compound  symmetry  case  theory  remark  result
free-standing Hf₀.₅Zr₀.₅O₂ slab (parent phase: non-polar orthorhombic Pbcn, orientation: (100), cation layers: 6)  -  indexed with a = 4.9 Å, b = 5.7 Å, c = 5.2 Å, alternating Hf/Zr planes, +3% in-plane biaxial strain, unpassivated  r²SCAN+rVV10  not checked against measurements  mean cation–anion bond length in cation layer 1 (numbered from the surface, average of the two faces) 2.015 Å; mean cation–anion bond length in cation layer 2 (numbered from the surface, average of the two faces) 2.097 Å; mean cation–anion bond length in cation layer 3 (numbered from the surface, average of the two faces) 2.100 Å
freestanding (110)-oriented film of TiO₂ in the α-PbO₂ structure (Pbcn, 6 cation layers thick)  -  bare slab, Miller indices for a 4.5 × 5.5 × 4.9 Å cell  r²SCAN+rVV10  not checked against measurements  average metal–oxygen bond distance for surface O bonded to 2 cations 1.84 Å; average Bader charge of surface O_2c -1.03 e; average metal–oxygen bond distance for surface O bonded to 3 cations 1.96 Å; average Bader charge of surface O_3c -1.21 e
Ru2Si  Pnma  randomly placed Si atoms on Ru sites, 6.2 per 100 lattice sites, or 9% of the Ru sites, atoms at rest, averaged over directions  PBEsol + Kubo-Greenwood  not checked against measurements  ρ0 178 uOhm cm; ρ_res/c (c = defect concentration) 28 μΩ cm per % of sites
a-InGaZnO₄ (cooling rate 3 K/ps)  -  Ga atom (neighbours O at 1.83, 1.84, 1.85 and 1.86 Å; nearest metal Zn at 2.90 Å), no defects, quench #7  LAK ΔSCF on r²SCAN geometries  not checked against measurements; a learned potential made the glass  Ga 2p XPS binding energy shift vs. the mean over Ga atoms in the defect-free film -0.32 eV
chlorine-terminated m-HfO₂(1̄11) with a Cl surface density of 9.2 nm⁻²  -  reaction Hf(acac)* + Cl* + Hacac(g) → Hf(acac)2* + HCl(g) at a top Hf atom (originally bonded to 4 O and 3 Cl), A = 1.31 nm² per surface cell  RPBE//r²SCAN+rVV10  not checked against measurements; includes the strain of a crowded layer; may include a rearrangement of the surface  ligand uptake energy (negative = exothermic) 1.30 eV
clean (001) surface of C54-TiSi₂  -  MoCl5 adsorbed on a full inhibitor layer of butanethiol (bound by BuSH → C4H9S* + H*; 5.1 per nm²), slab cell with a surface area of 1.57 nm²  r²SCAN+rVV10  not checked against measurements; the adsorbed precursor is ionized, so this holds only at about one per cell; the slab has a lower form  non-dissociative adsorption energy (negative if bound) -1.62 eV
dangling bond on an N atom bonded to two Si, near Si₃N₄/polar-Al₀.₂₅Ga₀.₇₅N interfaces  -  1.8 Å into the amorphous Si3N4 from interface 2, the N face, (000-1), of Al0.25Ga0.75N against Si3N4, total charge 0, reaction: among the atoms of N• + H2, a step that breaks N-H and N-H and forms N-Si, N-H and Si-H  LC-ωPBE  one path at one site in one model; a more direct path may be much lower; the dangling bond's spin starts on another atom; more than one step, with one saddle converged; the products have a lower arrangement; not checked against measurements  energy of the transition state relative to the final state 0.20 eV
α-cristobalite SiO₂(101) surface with a coverage of 4.9 F/nm²  -  etch step (*O)2SiF2 + HCl(g) → (*O)SiClF2 + *OH (HCl breaking the Si-O back bond; once the site has reacted with 1 HF), 1.63 nm² slab model  r²SCAN+rVV10  -  length of the newly formed Si–Cl bond in the product 2.03 Å; length of the newly formed O–H bond in the product 0.97 Å
surface reaction CCO_ads → C2_ads + O_ads on single-crystal Ir(211)  -  -  rev-vdW-DF2  -  r(C···O) of the scissile bond in the transition structure 2.04 Å; magnitude of the imaginary vibrational wavenumber at the saddle point, slab kept rigid 421 1/cm; Bader charge on the adsorbate in the transition state (net) -1.11 e; E_ZPE(TS) − E_ZPE(IS) -0.06 eV
ferroelectric LiNbO3  R3c  B on Li's site  DFT-HSE06  a further charge may be stable  highest stable charge state 2 e; lowest stable charge state 0.00 e
Ga,Nb-codoped polar orthorhombic ZrO₂ (Pca2₁) with 6.25% Ga and 6.25% Nb on the cation sites  -  zero external stress, random alloy modelled by one Zr₂₈Ga₂Nb₂O₆₄ SQS  r²SCAN+rVV10  not checked against measurements  unit-cell edge length a 5.275 Å; b lattice parameter 5.030 Å; cell length c 5.064 Å
AlN(0001) surface with three F atoms per four surface Al atoms  -  surface Al atom (bonded to 3 N and 2 F; 1.7 Å below the surface's top heavy atom; one of 3 alike)  r²SCAN ΔSCF on r²SCAN+rVV10 geometries  its lab check passed, but had no case like this; the slab has an unscreened polarization field; the slab's own field lowers the top's lines by roughly 0.55 eV against the substrate's  Al 2p3/2 binding energy shift relative to the substrate peak 1.29 eV; initial-state component of the Al 2p3/2 binding energy shift with respect to the substrate line 1.01 eV
ruthenium aluminide  Pm3̄m, no. 221  freestanding 1.94 nm thick membrane with (100) surface orientation, made, thickness 13 atomic layers, two Al-terminated surfaces, T = 300 K, I ∥ [011]  PBEsol on rescaled r²SCAN geometries  not checked against measurements  ballistic conductance per unit width 25.9 G₀/nm; specific ballistic conductance Gb/A 1.04 ×10¹⁵ S/m²; bulk-normalized ballistic conductance per area 0.756; σ/σ_bulk (same constant τ) 0.751
In-Ga-Zn oxide (amorphous, 10:1:1 metal atomic ratio)  -  O atom (bonded to 3 In at 2.07 to 2.08 Å), no defects, quench #2  DFT-r2SCAN  such values missed their lab check; a learned potential made the glass  ¹⁷O QCC (C_Q) 5.70 MHz; asymmetry parameter of the nuclear quadrupole interaction 0.19
gas-phase dissociative ionization e⁻ + AlMe2(AsH3) → AlMe2⁺ + AsH3 + 2 e⁻  -  -  PBE0-D3(BJ)//ωB97X-D3(BJ)  not checked against measurements  0 K thermochemical limit for the reaction 6.57 eV
Pt(111) with 0.9 Cl/nm² on the terrace  -  etch step *PtCl3 + *Cl → PtCl4(g) (the Pt is an adatom, and takes Cl from the terrace), A = 1.07 nm² per surface cell  rev-vdW-DF2//r²SCAN+rVV10  not checked against measurements; its electronic state is in doubt; the open-shell product is less sure  ΔE to the separated products 4.20 eV; desorption energy (E_des) of the gas-phase product 4.17 eV; ΔE_des of the volatile product from its most stable adsorbed configuration located 4.24 eV
CoSi2  Fm-3m  Cl on Co's site  LAK + defect scattering theory  not checked against measurements  specific residual resistivity (dilute limit) 16.1 μΩ cm per at.%
cubic diamond (carbon)  -  F_C, q = -1, S = 2/2, without phonon–carrier scattering, n_def = 1×10²⁰ cm⁻³  r²SCAN + T-matrix and Boltzmann transport  this method missed its lab check on dopants that give free carriers; leaves out scattering by the defect's spin or reorientation  mean phonon-defect scattering rate τ⁻¹ at 4 THz from the force-constant perturbation VK alone 0.60 ns⁻¹; mean phonon-defect scattering rate τ⁻¹ at 6 THz from the force-constant perturbation VK alone 4.8 ns⁻¹; mean phonon-defect scattering rate τ⁻¹ at 8 THz from the force-constant perturbation VK alone 200 ns⁻¹; mean phonon-defect scattering rate τ⁻¹ at 12 THz from the force-constant perturbation VK alone 120 ns⁻¹; mean phonon-defect scattering rate τ⁻¹ at 16 THz from the force-constant perturbation VK alone 140 ns⁻¹; mean phonon-defect scattering rate τ⁻¹ at 24 THz from the force-constant perturbation VK alone 120 ns⁻¹
gas-phase dissociative ionization e⁻ + ZnMe(nBu) → ZnMe⁺ + nBu + 2 e⁻  -  -  PBE0-D3(BJ)//ωB97X-D3(BJ)  not checked against measurements  0 K thermochemical limit for the reaction 10.10 eV
4H-SiC  P63mc  P migration by the interstitial mechanism, path: the lowest for long-range travel within one plane, charge -1  DD-r²SCAN  a rival form or path lies close; not checked against measurements  minimum eigenvalue of ΔPij = Pij(saddle) − ⟨Pij(ground state)⟩, averaged over orientations, P being the elastic dipole tensor (positive for expansion) -17.4 eV; intermediate principal value of the saddle-point elastic dipole tensor relative to the orientation-averaged ground state (positive = expansive) -6.2 eV; max. principal value of the migration dipole tensor, transition state minus orientational average of the ground state (> 0 for expansion) 6.8 eV
gas-phase dissociation ZnCl(dmae)⁺ (rearranged) → Zn(dmae) + Cl⁺  -  dmae: 2-dimethylaminoethoxo  ωB97M-V//ωB97X-D3(BJ)  not checked against measurements  dissociation energy at 0 K 9.50 eV
an extra Ca atom in amorphous sp²-bonded BN  -  charge +2, Fermi level at mid-gap, mean over cells' lowest sites  DFT-r2SCAN  not checked against measurements; the glass is a bond-switching model; the glass settled further in some cells  E_sol vs. bulk Ca -1.67 eV; incorporation energy relative to an isolated Ca atom -3.78 eV
tantalum metal  Im3̄m, no. 229  Clᵢ, lowest-energy site, Cl coordinated by 6 Ta, Cl from HCl with H₂ released  r²SCAN+rVV10 on rescaled r²SCAN geometries  not checked against measurements  energy of solution ΔE_sol (ZPE not included) 2.25 eV; ZPE-corrected solution energy (ZPE from r2SCAN) 2.27 eV
clean Cu(111)  -  band of the C-C stretch of CH3 bonded to C (mixed with the rock of CH3 bonded to C; skeletal bend at S bonded to C and two Cu; one mode per cell) at the reacting site after the step EtSH → SEt* + H* (EtSH dissociates at a bond to H), A_cell = 0.9 nm²  rev-vdW-DF2  the product may have lower forms  average interatomic distance in the bonds that stretch 1.517 Å